Computed values

| Compound | Symmetry | Case | Method | Remark | Result |
|---|---|---|---|---|---|
| the reaction Rh(MeCp)(chd)* → Rh(MeCp)* + chd* on Rh(211) precovered with 1.7 (MeCp) per nm² | - | 1.78 nm² cell, chd: 1,3-cyclohexadiene | r²SCAN+rVV10//rev-vdW-DF2 | the same calculation in rev-vdW-DF2 missed its lab check on clean surfaces' barriers; the layer has a lower arrangement that the search missed; DFT didn't follow the whole path; the slab's lower magnetic state isn't used; the clean surface's value is doubtful; it binds differently on the clean surface | ΔETS relative to the clean surface (gas-phase reference for both) 1.98 eV |
| diamond cubic Si | Fd-3m | C on Si's site next to Te on Si's site, charge +1, spin 1/2, about C3v symmetry, nucleus: Si with 4 Si at 2.35 to 2.36 Å, 3.35 Å from the atom with the most spin, mean of 3 alike | DD-PBE0 on HSE06 geometries | sensitive to the k-mesh | integrated spin magnetization in the atom's Voronoi volume 0.032 electrons |
| amorphous-phase LaAlO3 | - | one Kr atom, at one cell's bottleneck, in a ring of 1 Al, 4 La and 5 O atoms, centred 1.32 Å from the nearest atom of the undisturbed glass, closest contact Kr to O 2.73 Å | r²SCAN on r²SCAN+rVV10 geometries | not checked against measurements; a learned potential made the glass; bonds of the glass change; a lower path may be missing; counted from a lower form of the glass | percolation barrier for diffusion through the glass, measured from the deepest site 3.95 eV |
| In-Ga-O in the amorphous phase (In:Ga at. ratio 2:1) | - | O atom (bonded to 3 In at 2.03 to 2.11 Å), non-defective cell, melt-quench realization 4 | HSE06 on r²SCAN geometries | such values missed their lab check; a learned potential made the glass | ¹⁷O quadrupolar coupling constant C_Q 4.72 MHz |
| reaction IrO(Cp)* → IrO* + (Cp)* on Ir(100) | - | - | harmonic transition-state theory on rev-vdW-DF2 | this method missed its lab check on barriers; an adsorbate's ring lies on the surface, and has nearly left its metal | decadic logarithm of the forward rate coefficient in s⁻¹ at 200 °C 10.3; decadic logarithm of the forward rate coefficient in s⁻¹ at 300 °C 10.8; decadic logarithm of the forward rate coefficient in s⁻¹ at 400 °C 11.1 |
| tetragonal polymorph of Hf0.75Zr0.25O2 (P42/nmc) with silicon replacing 6.25% of the host cations | - | fully relaxed, single Hf23Zr7Si2O64 SQS | r²SCAN+rVV10 | the tetragonal cell is distorted, and is tetragonal only on average; the cell is held, and may deform if free | mean Z* of Si 3.87 e; mean Z* of Hf 5.23 e; mean Z* of Zr 5.34 e; mean Z* of O -2.58 e |
| intermediate in the aqueous oxidation of the Ge-Si bond of Ge(OH)-Si at a corner of a ten-atom cage cut from silicon and capped with H, as on a (111) face, with Si elsewhere (a cluster model of SiGe) by HO2⁻ | - | 3 further explicit waters, etchant at 1 mol/L, multistep oxidation; at this point: with the bond whole | B3LYP-D4/C-PCM | - | Ge–Si(leaving group) distance 2.408 angstrom |
| reactant complex of the gas-phase abstraction Rh(MeCp)(chd) + Br → Rh(cyclo[C(CH2)CHCHCHCH])(chd) + HBr | - | doublet; chd: 1,3-cyclohexadiene | ωB97X-D3(BJ) | - | S_rel (298 K, 1 bar, separated reactants as zero) -121.6 J/(mol K); d(Rh–Br) of the additional bond between the reactants 2.63 angstrom; Mayer bond order of the extra rhodium–bromine bond connecting the two reactant fragments 0.66; Hirshfeld group charge Q of the atoms originating from the first reactant 0.38 e; net spin population on the first reactant fragment 0.84 |
| zinc-blende GaP | F-43m | Te on P's site next to a vacancy of P, in its lowest form at each charge | DD-r²SCAN | not checked against measurements | trap level Et − Ev (2+/0) 0.81 eV; pressure coefficient of the (+2/0) charge transition level with respect to the valence band edge -50 meV/GPa; d(EC − ET)/dp, +2/0 level 33 meV/GPa |
| In-Zn-O in the amorphous phase (In:Zn at. ratio 1:3) | - | In atom (bonded to 6 O; to 5 O without the defect; 3.58 Å from the defect) at an O vacancy holding two H (charge 0; as two H on metals; the missing O was bonded to 3 In and 1 Zn; nearest metals In at 1.7 Å, Zn at 2.3 Å, In at 2.4 Å, In at 2.7 Å and In at 3.6 Å) | LAK on r²SCAN geometries | such values missed their lab check, which had only other elements; a learned potential made the glass; the sign means little, as η is near 1 | ¹¹⁵In quadrupolar coupling constant C_Q 226 MHz |
| GaSb | F-43m, No. 216 | [11-2] shear on (111) at fixed hydrostatic p = 8 GPa, other σij relaxed, σ and ε taken with respect to the unsheared state at p | PBEsol | - | true stress in shear at 1.4% strain 0.36 GPa; true stress in shear at 3.5% strain 0.86 GPa; true stress in shear at 7% strain 1.56 GPa; true stress in shear at 10.5% strain 2.05 GPa; true stress in shear at 14% strain 2.32 GPa; true stress in shear at 17.5% strain 2.34 GPa |
| gaseous B(iPr)3 | - | name: triisopropylborane | ωB97M-V without VV10//ωB97X-D3(BJ) | not checked against measurements | isotropic static electronic polarizability 18.6 Å3 |
| slab of hexagonal wurtzite Zn0.67Mg0.33O(0001) in contact on both sides with the (0001) surface of short-circuited rhenium electrodes | - | film thickness 8 cation layers, ordered zigzag chains of the minor cation, hcp Re constrained to the film's in-plane lattice, one domain | r²SCAN+rVV10 | the same calculation in HSE06 missed its lab check; an interface reacted; a band edge is near the Fermi level in r2SCAN+rVV10, so carriers may spill into the film | electron injection barrier at the electrode from which the polarization points away -0.40 eV; electron Schottky barrier height with polarization pointing toward the interface 0.49 eV; p-type SBH (polarization away from the interface) 2.54 eV; p-type Schottky barrier with polarisation pointing towards the interface 1.65 eV |
| single Zn adatom at a type-A step edge (square microfacet) of Au(111) | - | - | RPBE | the same calculation in r2SCAN+rVV10 missed its lab check on metal adatoms | adsorption energy at the base of the step, with respect to an isolated atom (negative means binding) -1.171 eV |
| wet-chemical Ge-Si bond oxidation in SiGe (Ge(OH)3-SiH3 cluster) by aqueous H2O2 containing HCl | - | +3 explicit H2O, [preassociated etchant] = 1 M, stepwise oxidation | ωB97M-V/SMD//B3LYP-D4 | this method missed its lab check; the change with temperature is unreliable; ωB97M-V's barriers for Ge and SiGe are far above those from measured etch rates | Gibbs free energy of activation ΔG‡ at 80 °C for the greatest climb from the reactants or any previously reached minimum (whether or not on the path) 93.5 kJ/mol; base-10 logarithm of the per-bond Eyring rate in s⁻¹ at 80 °C and a pre-associated etchant concentration of 1 mol L⁻¹ -1.0 |
| RuSi | Pm-3m, No. 221 | chromium diffusion via vacancies, replacing silicon, with a silicon-site vacancy as its partner | RPBE on r²SCAN geometries | the same calculation in r2SCAN missed its lab check | activation energy of diffusion at a fixed vacancy concentration 3.48 eV |
| amorphous-phase InGaZnO4 | - | reaction Ga-O + NH3 → Ga-NH2 + H-O of one molecule with one Ga-O bond, at a representative 1.84 Å Ga–O bond, with the attacked Ga coordinated by 4 O, and the leaving O by 2 Ga and 1 Zn at 115° and 122° to that bond | r²SCAN+rVV10 | a learned potential made the glass | computed supercell bandgap at the Γ point prior to insertion of the molecule 1.43 eV; computed zone-centre energy gap of the cell before the neighbouring molecule reacts 1.48 eV |
| the aqueous oxidation of the Ge-Ge bond of GeH(OH)2-GeH3 (a cluster model of germanium) by H2SO5 | - | 3 further explicit waters, etchant at 1 mol/L, its parts already together, multistep oxidation | ωB97M-V/SMD//B3LYP-D4 | this method missed its lab check; probably too high, as this functional overestimates saddles with a long O-O bond | Gibbs energy of the third transition state relative to the separated reactants (2 Ge-O bonds form, Ge-Ge breaks and O-O breaks, 25 °C) 98.9 kJ/mol |
| a-In–Ga–Zn–O with cation ratio In:Ga:Zn = 1:3:6 | - | Ga atom (with a share of the trapped electrons; neighbours O at 1.88, 1.90 and 1.90 Å; nearest metal Ga at 2.39 Å; 1.27 Å from the defect) at an O vacancy with one H 3.7 Å away (charge -1; as H on metal; the missing O was bonded to 1 Ga and 3 Zn; the metals nearest to the vacant site are Ga at 1.3 Å, Ga at 1.7 Å, Zn at 2.3 Å, Zn at 3.3 Å and Zn at 3.4 Å) | r2SCAN | a learned potential made the glass; metals trap two of the electrons, and in HSE06 such forms are almost never as stable as charge +1 | excess s-electron population in the atomic sphere over that of the same atom in the absence of the defect 0.10 |
| freestanding HfO2 membrane with (100) faces and 6 cation layers, derived from the polar oIII polymorph (Pca2_1) | - | polarization along c, 1×2 supercell of 51 Å², unpassivated, 1 Al on Hf sites and 1 F on O sites, dopants in the first subsurface cation layer | one-shot HSE06 on r²SCAN+rVV10 orbitals and geometries | not checked against measurements; includes a lasting rearrangement of the host | E_sol per Al (corundum + HF → monoclinic HfO2 + H2O) -0.666 eV per Al |
| 4H-SiC | - | point defect Mn_Si, 4H, Si(k) site, charge state -1, 4 unpaired electrons, free-carrier scattering neglected, defect concentration 1 × 10²⁰ cm⁻³, directionally averaged | PBEsol (partly with r²SCAN force constants) + T-matrix and Boltzmann transport | the same calculation in r2SCAN missed its lab check on dopants that give free carriers; leaves out scattering by the defect's spin or reorientation; rough, as its electronic state depends on the k-points; rough, as an atom is too loosely held to be harmonic; sensitive to a small gap between the defect's levels | lattice thermal conductivity at room temperature with defect scattering from the mass difference only 284 W/m-K |
| hydroxylated monoclinic ZrO2(-111), with 4.5 bridging OH per nm² | - | surface O atom (bonded to H and Zr, and to Zr of the adsorbate; 0.4 Å above the adsorbate-free surface's top heavy atom) beside intact adsorbed ZrCp(NMe2)3, coverage 0.75 per nm² | HSE06 ΔSCF on r²SCAN+rVV10 geometries | its lab check passed, but had no case like this; partly dissociated, with a bond stretched by over 18%; a bond of the surface opens | EB(O 1s) (adsorbate-free surface E_vac = 0, calibrated to one experimental line) 535.90 eV; EB(O 1s) − EB(substrate O 1s) 1.27 eV |
| Al0.25Ga0.75N/GaN(0001) with the Al0.25Ga0.75N coherently strained to the substrate | - | N atom (bonded to 4 Ga at 1.86 to 2.01 Å; 3.2 Å from the defect's centre; 6.1 Å into the GaN from the interface at the N face (000-1) of GaN) at an N vacancy (charge +3; 6.2 Å into the GaN from the interface at the N face (000-1) of GaN) in a stack | HSE06 ΔSCF | atoms' shifts narrowly missed their lab check; one small model of the interface; the alloy is an ordered stand-in | N 1s XPS peak shift towards higher binding energy from the mean peak position inside defect-free GaN 1.30 eV |
| clean (10-10) facet of AlN | - | ordered monolayer of the amine C12H27N (R-NH2 → RNH2*, R = dodecyl) | optB88-vdW on rev-vdW-DF2 geometries | this kind of calculation missed its lab check; at one density or more, protons moved, so the layer isn't quite the equation's product | energetically most favorable coverage on a per-molecule basis (out of 2.59, 3.24 and 4.32) 2.59 molecules/nm² |
| Ti_Ni at the Σ7 (321)[-111] STGB in CsCl-type NiAl | - | 1.09 solutes per nm² of boundary | r2SCAN | not checked against measurements | segregation energy at the most favorable site relative to the corresponding bulk NiAl site, negative if segregating -1.19 eV |
| (111)A-oriented InP with a clean 2×2 surface | - | reaction GaCl3(g) → GaCl2* + Cl* (dissociative adsorption; GaCl2 goes to the P atom and Cl to the In atom) at two bonded surface atoms (bare In and bare P), periodic surface cell, 1.80 nm² | r²SCAN+rVV10 | other bonds change too | change in the product's energy relative to the separated reactants on including ZPE 0.02 eV |
| gaseous PtCl2(cod) | - | name: dichloro(1,5-cyclooctadiene)platinum | binary-encounter-Bethe (BEB) theory on G0W0 levels//ωB97X-D3(BJ) | not checked against measurements | electron-impact total ionization cross section (TICS) at 10 eV 0.348 Å²; electron-impact total ionization cross section (TICS) at 12 eV 2.15 Å²; electron-impact total ionization cross section (TICS) at 15 eV 6.39 Å²; electron-impact total ionization cross section (TICS) at 20 eV 14.0 Å²; electron-impact total ionization cross section (TICS) at 30 eV 24.8 Å²; electron-impact total ionization cross section (TICS) at 50 eV 33.3 Å² |
| H_i close to the Si(111)–Si3N4 boundary | - | host a-Si3N4, depth from interface 2: 0.1 Å, bonded neighbors: 1 N at q = +1, 1 Si at q = -1 | HSE06 | one site in one model | total spin moment in charge state +1 0.00 μB; closest-neighbor bond length of the H atom, to N, charge state +1 1.027 angstrom; IAO-based partial atomic charge on H at total charge +1 0.29 e |
| La2O3(0001) (hexagonal, hydroxylated, 10.0 OH/nm²) | - | those unreacted O-H bonds that were held in place (10 per cell) around the step O-H* + SiMe3(NMe2) → O-SiMe3* + HNMe2, supercell cross-section 1.2 nm² | finite-field PBEsol | not checked against measurements; one of several forms of this termination; each bond is taken as a local mode | summed IR stretch intensity (before the step, E ⊥ surface) 68 km/mol |
| a-In–Ga–Zn–O with cation ratio In:Ga:Zn = 10:1:1 | - | O atom (bonded to 1 In, 1 Ga and 1 Zn; 3.98 Å from the defect) at an O vacancy (charge +2; the missing O was bonded to 3 In and 1 Zn; nearest metals In at 2.0 Å, Zn at 2.2 Å, In at 2.2 Å, In at 2.9 Å and Zn at 3.1 Å) | HSE06 on r²SCAN geometries | such values missed their lab check; a learned potential made the glass; includes a lasting rearrangement of the glass | ¹⁷O quadrupolar coupling constant C_Q 4.80 MHz |
| Ge4Se3S | P-1, No. 2 | point defect Ru_Ge, ordered alloy, 2i site, 1 S + 2 Se nearest neighbours at a mean 2.53 Å, under the growth conditions most favourable to the defect, Δμ_Ru = -1.02 eV, Δμ_Ge = 0 eV | r²SCAN+rVV10 with HSE06 band edges | not checked against measurements | formation energy (charge +2, Fermi level at VBM) 2.61 eV; formation energy (charge +1, Fermi level at VBM) 2.49 eV; formation energy (charge 0, Fermi level at VBM) 1.63 eV; formation energy (charge -1, Fermi level at VBM) 2.59 eV; formation energy (charge -2, Fermi level at VBM) 3.73 eV; defect formation energy E^f for a mid-gap Fermi level 1.63 eV |
| gaseous Cu(hfac)2⁺ | - | triplet, cation of: bis(hexafluoroacetylacetonato)copper | ωB97X-D3(BJ) | a ground state's spin is unsure | charge on the Cu atom from Hirshfeld population analysis (HPA) 0.72 e; least positive Hirshfeld charge on one hexafluoroacetylacetonato ligand -0.16 e; most positive Hirshfeld charge on one hexafluoroacetylacetonato ligand 0.43 e; Hirshfeld spin density on Cu 0.69; lowest Hirshfeld spin population on one hexafluoroacetylacetonato ligand 0.26; highest Hirshfeld spin population on one hexafluoroacetylacetonato ligand 1.05 |